DFT results

According to GGA-PBE, CoNiAl5 [Cm] has a theoretical band gap of 0.00 eV.